{"compound": "orthorhombic SeO2", "space_group": "No. 26", "system": "+1% biaxial strain in the (010) plane", "method": "LDA", "remark": "doubtful", "m_e* [mₑ]": 1.09}